Computed values

CaF2 (Fddd) by GGA-PBE => ρ_calc 3.05 g/cm³, energy relative to the most stable decomposition products 295 meV per atom, cohesive energy 5.03 eV per atom; vs experimental value: CaF2 (Fm-3m): density 3.18 g/cm³ (natural), cohesive energy 370 kcal/mol (total bonding energy per mole of formula units)
CaFe2O4 (R3m) by r2SCAN+U => ρ_calc 4.23 g/cm³; vs experimental value: CaFe2O4 (Pnma): density 4.68 g/cm³
BaRhSn (P63/mmc) by r2SCAN meta-GGA => ρ_calc 6.68 g/cm³, cohesive energy 4.12 eV per atom, N(E_F) 0.74 per eV per atom
AcRhSi (P4/nmm) by r2SCAN+rVV10 => ρ_calc 8.13 g/cm³, energy relative to the most stable decomposition products 96 meV per atom, cohesive energy 5.75 eV per atom, N(E_F) 0.24 per eV per atom
ZrTiB4 (Pbam) by r2SCAN meta-GGA => ρ_calc 5.18 g/cm³, energy relative to the most stable decomposition products 248 meV per atom, cohesive energy 6.70 eV per atom, N(E_F) 0.13 per eV per atom
K2FeN2 (Ibam) by r2SCAN meta-GGA => ρ_calc 3.18 g/cm³, cohesive energy 3.30 eV per atom
Br (Cmce) by r2SCAN+rVV10 => ρ_calc 4.35 g/cm³, energy relative to the most stable decomposition products 0 meV per atom, cohesive energy 1.48 eV per atom; vs experimental value: density 4.2 g/cm³ (orthorhombic, 0 K), cohesive energy 1.22 eV per atom (solid, 0 K)
Li2CrCl4 (Cmmm) by GGA-PBE => ρ_calc 2.39 g/cm³, energy relative to the most stable decomposition products 62 meV per atom, cohesive energy 3.33 eV per atom